DFT results

r²SCAN gives a neutral As vacancy in Al₅As₂P₃ (I-4m2) (cell size N_atoms = 50) an average outward movement of the atoms coordinating the defect site of -0.269 Å and a maximum displacement of a host atom from its unrelaxed position of 0.379 Å.
DFT-LDA predicts that a neutral N vacancy (site 1 of 4) in Ge₃N₄ (P31c) (cell size N_atoms = 28) has an average outward movement of the atoms coordinating the defect site of -0.098 Å and a maximum displacement of a host atom from its unrelaxed position of 0.225 Å.
GGA-PBE predicts that a neutral P vacancy (next to 1 Al and 3 In) in CuPt-type AlInP₂ (cell size N_atoms = 28) has an average outward movement of the atoms coordinating the defect site of -0.208 Å and a maximum displacement of a host atom from its unrelaxed position of 0.436 Å.
GGA-PBEsol gives a neutral Si vacancy in D03 Mn₃Si (cell size N_atoms = 32) (remark: doubtful) an average outward movement of the atoms coordinating the defect site of -0.061 Å and a maximum displacement of a host atom from its unrelaxed position of 0.061 Å.
DFT-LDA predicts that a neutral Ge-on-Si antisite (site 2 of 2) in GeN₈Si₅ (I-4) (cell size N_atoms = 28) has an average outward movement of the atoms coordinating the defect site of 0.086 Å and a maximum displacement of a host atom from its unrelaxed position of 0.087 Å.
rev-vdW-DF2 gives a neutral Pt-on-Te antisite (next to 3 Pd) in PdPtTe₂ (R3m) (cell size N_atoms = 28) an average outward movement of the atoms coordinating the defect site of -0.309 Å and a maximum displacement of a host atom from its unrelaxed position of 0.322 Å.
r2SCAN+rVV10 gives a neutral Ge vacancy (site 2 of 4) in Ge₂SSe₃Sn₂ (Pm) (cell size N_atoms = 32) an average outward movement of the atoms coordinating the defect site of 0.128 Å and a maximum displacement of a host atom from its unrelaxed position of 0.574 Å.
r²SCAN gives a neutral Si vacancy (next to 5 Si, 3 Ta and 2 W) in Si₄TaW (Cmmm) (cell size N_atoms = 36) an average outward movement of the atoms coordinating the defect site of 0.006 Å and a maximum displacement of a host atom from its unrelaxed position of 0.088 Å.